DFT results

crystal & case & theory & remark & dissociation energy at 0 K [eV] \\
\hline
gas-phase dissociation AlMe(NH2) → AlMe + NH2 & - & CCSD(T)//ωB97X-D3(BJ) & not checked against measurements & 2.95 \\
gas-phase dissociation InH(OtBu) → In(OtBu) + H & - & CCSD(T)//ωB97X-D3(BJ) & not checked against measurements & 0.83 \\
the gas-phase dissociation GeHEt3 → GeHEt2 + C2H5 & - & r2SCAN-D4//ωB97X-D3(BJ) & not checked against measurements & 2.93 \\
gas-phase dissociation WO(NMe2) → WO + NMe2 & - & PBE0-D3(BJ)//ωB97X-D3(BJ) & not checked against measurements; a ground state's spin is unsure & 3.71 \\
gas-phase dissociation TiMeCl2 → TiMeCl + Cl & - & ωB97M-V//ωB97X-D3(BJ) & not checked against measurements & 4.73 \\
gas-phase dissociation InMe2(OiPr) → InMe(OiPr) + CH3 & - & ωB97M-V//ωB97X-D3(BJ) & not checked against measurements & 2.68 \\
the gas-phase dissociation ZnEt(SiMe3) → Zn(SiMe3) + C2H5 & - & ωB97M-V//ωB97X-D3(BJ) & not checked against measurements & 2.71 \\
removal of one chlorine atom from an isolated AlCl₂(SH) molecule to leave AlCl(SH) & - & CCSD(T)//ωB97X-D3(BJ) & not checked against measurements & 4.98 \\
gas-phase dissociation Ni(CO)(PMe3) → Ni(PMe3) + CO & - & PBE0-D3(BJ)//ωB97X-D3(BJ) & not checked against measurements; a ground state's spin is unsure & 2.31 \\
the gas-phase dissociation GaCl3(py) → GaCl3 + pyridine & py: pyridine & B2GP-PLYP-D3(BJ)//ωB97X-D3(BJ) & not checked against measurements & 1.59 \\
reaction LiBr(g) → Li(g) + Br(g) & - & ωB97M-V//ωB97X-D3(BJ) & not checked against measurements & 4.18 \\
gas-phase dissociation MoCp2(OH) → MoCp(OH) + Cp & - & r2SCAN-D4//ωB97X-D3(BJ) & not checked against measurements & 3.09 \\
reaction CaI(g) → Ca(g) + I(g) & - & PBE0-D3(BJ)//ωB97X-D3(BJ) & not checked against measurements & 2.95 \\
gas-phase dissociation GaMe2Cl → GaMeCl + CH3 & - & B2GP-PLYP-D3(BJ)//ωB97X-D3(BJ) & not checked against measurements & 3.15 \\
dissociation of gaseous GeCl$_{2}$(OH$_{2}$) into GeCl$_{2}$ and H$_{2}$O & - & ωB97M-V//ωB97X-D3(BJ) & not checked against measurements & 0.55 \\
dissociation of gaseous ReO$_{3}$(NH$_{2}$) into ReO$_{3}$ and NH$_{2}$ & - & B2GP-PLYP-D3(BJ)//ωB97X-D3(BJ) & not checked against measurements & 4.11 \\
the gas-phase dissociation ZrEtCl2 → ZrEtCl + Cl & - & PBE0-D3(BJ)//ωB97X-D3(BJ) & not checked against measurements; a ground state's spin is unsure & 5.31 \\
H atom loss from gaseous AlH$_{2}$(SH) to form AlH(SH) & - & CCSD(T)//ωB97X-D3(BJ) & not checked against measurements & 3.57 \\
dissociation of gaseous SnCl$_{2}$(CO) into SnCl$_{2}$ and CO & - & ωB97M-V//ωB97X-D3(BJ) & not checked against measurements & 0.17 \\
dissociation of gaseous ZrF$_{4}$(CO) into ZrF$_{4}$ and CO & - & B2GP-PLYP-D3(BJ)//ωB97X-D3(BJ) & not checked against measurements & 0.32 \\
the gas-phase dissociation Ca(O2CH) → Ca + O2CH & - & ωB97M-V//ωB97X-D3(BJ) & not checked against measurements & 4.61 \\
the gas-phase dissociation GaCl3(C2H4) → GaCl2(C2H4) + Cl & - & r2SCAN-D4//ωB97X-D3(BJ) & not checked against measurements & 3.98 \\
the gas-phase dissociation ZrF4(NMe3) → ZrF3(NMe3) + F & - & r2SCAN-D4//ωB97X-D3(BJ) & not checked against measurements & 6.75 \\
removal of one fluorine atom from an isolated RuF₃(NH₂) molecule to leave RuF₂(NH₂) & - & r2SCAN-D4//ωB97X-D3(BJ) & not checked against measurements; a ground state's spin is unsure & 4.07 \\